{"compound": "Cd2PbZnSTe3", "space_group": "Amm2, no. 38", "method": "PET-OMat-S (machine-learned potential)", "lowest zone-center optical phonon frequency (negative if imaginary) [1/cm]": -42.30}